The (100) surface plane of InZnAu₄Sr (I4̄m2) (thickness t = 7.1 Å) was studied in hybrid DFT (HSE06) (remark: doubtful: it includes the strain energy of another functional's geometry), where its surface energy per unit area equals 0.8 J/m².
The V_S⁰ defect (site 1 of 2) in Y₈Ge₃PS₄ (R3̄m) (supercell size: 32 atoms, reference: pure elements) was studied in TM (remark: doubtful: it includes the strain energy of another functional's geometry), where its defect formation enthalpy ΔH_f equals 4.9 eV.
Within DFT-PBEsol, the (100) surface plane of GaAg₂SrS₄ (I4̄2m) (thickness t = 16.8 Å) (remark: doubtful: the cells may differ in a second way, such as a distortion that only some of them made, so their differences needn't come from the stated change) is found to have a surface energy per unit area of 0.4 J/m².
Within DFT-PBEsol, GaAl₃In₂P₄As₂ (C2) (remark: doubtful) is found to have a relative permittivity ε_r (electronic contribution, averaged over directions) of 10.19 and an orientationally averaged refractive index in the long-wavelength limit of 3.192.
Within hybrid DFT (HSE06), the Se_Si defect in K2NiF4-type Ca₂SiO₄ (I4/mmm) (substitution level 1/5) is found to have an energy of substitution of 9.1 eV.
The In_Ta defect in 1T-TaS₂ (substitution level 1/9) was studied in rVV10, where its energy of substitution equals 2.4 eV.
Within hybrid DFT (HSE06), the (001) surface plane of MoW₅V₆ (Immm) (thickness t = 12.9 Å) is found to have an electronic density of states near the Fermi level (within about 0.2 eV) of 0.686 states/eV per atom.
Within DFT (r2SCAN), the Bi_Te defect (site 2 of 3) in Zn₅HgSe₃Te₃ (Cm) (substitution level 1/9) (remark: doubtful) is found to have an energy of substitution of 2.1 eV.
Within MS1, a film, in (0001) orientation, of Pd₃Rh₂ (film thickness ~11 Å, {111}-oriented with respect to the parent cubic axes, Co in place of the outermost Rh) (remark: doubtful: the cell isn't fully relaxed) is found to have a net magnetization of 1.0 μ_B/atom.
The (001) surface plane of Mo₂Nb (I4/mmm) (thickness t = 4.8 Å) was studied in DFT-PBEsol, where its electronic density of states near the Fermi level (within about 0.2 eV) equals 2.050 states/eV per atom.
Within PET-OMAD-S (machine-learned potential), Ga substituting for Al (next to 6 Ni) in ZrNiCuAl (P-3m1) (1 in 8) is found to have an energy of substitution of 0.1 eV.
Within PBEsol+DMFT, a film, in (0001) orientation, of SnGa₂Mn₂ (around 15 Å in thickness, indices relative to the ordered structure's axes, outermost Ga exchanged for Pb) is found to have a largest long-lived d-shell local moment in the paramagnetic state of 2.896 μB and a largest instantaneous d-shell moment m_inst of 3.194 μB.